Simulation summary

[r2SCAN+SOC] Hf-Fe-Co compound Hf₃Fe₂Co (P4/mmm): orbital magnetic moment of iron with spins along the b axis = 0.007 μB, local orbital moment on Fe for spin quantisation along the c axis = 0.006 μB, local orbital moment on Co for spin quantisation along the c axis = 0.058 μB
[r2SCAN+SOC] LaCo₂Si (lanthanum cobalt silicide) (Cmcm): local orbital moment on La for spin quantisation along the c axis = -0.012 μB